Simulation summary

rutile hafnium oxide [P4_2/mnm], (001) biaxial strain, ε = -0.8% by DFT-LDA => direction-averaged hole mass mh (harmonic mean) 1.851 m_e, E_strain 2.267 meV per atom, average in-plane normal stress (+ tensile, − compressive) -3.235 GPa